{"compound": "ZrPt3S8", "space_group": "P-3m1", "method": "BEEF-vdW", "remark": "doubtful: it relaxed to a cell whose proportions differ from the given one's by over 8%", "electron effective mass [electron masses]": 0.56}